DFT results

RhNi3 intermetallic (P6_3/mmc), (10-10) facet, 8.8 Å thick by PBEsol -> work function 5.08 eV
Ti5Mn4Co intermetallic (P4/mmm), (110) facet, 8.3 Å thick by r2SCAN+rVV10 (remark: doubtful) -> work function 4.53 eV
YPd2Ga intermetallic, (100)-oriented film, ~7 Å thick, outermost Ga replaced by Si by HSE06 -> work function 4.21 eV
Ta4Au intermetallic (Fmmm), (010) facet, 9.0 Å thick by r2SCAN -> work function 4.76 eV
Hf3Pd2NiGaAl2 (Amm2), (010) surface, 6.1 Å film by r2SCAN -> work function 4.04 eV
vanadium carbide (V3C) (Pmmn), (100) facet, 10.4 Å thick by r2SCAN+D3(BJ) -> work function 4.72 eV
AgZn4 intermetallic (C2/m), (110) facet, 10.5 Å thick by HSEsol -> work function 4.32 eV
V2Sn (I4/mmm), (101) surface, 15.2 Å film by HSE06 -> work function 3.46 eV